First-principles data

According to r²SCAN, V_O near the SiO2/4H-SiC interface, polar (0001) and (000-1) faces (3.1 Å into the amorphous SiO2 from interface 1, the Si face, (0001), of 4H-SiC against SiO2, total charge 0, reaction: Si-Si + NH3 → Si-NH2 + H-Si) (remark: one path at one site in one model; the bonds that change differ from those named; an end point may not be fully relaxed; the products have a lower arrangement; not checked against measurements) has a final-state energy, EFS, with the bare neutral site and NH3 in the gas phase as the energy zero of -0.24 eV.

At the r2SCAN+rVV10 level, a regular Si-Si bond near the interface of SiO2 on Si(001) (model 2) (1.9 Å into the Si from interface 1, total charge 0, reaction: Si-Si + NH3 → Si-NH2 + H-Si) (remark: one path at one site in one model; an end point may not be fully relaxed; not checked against measurements) shows a final-state energy, EFS, with the bare neutral site and NH3 in the gas phase as the energy zero of -0.23 eV.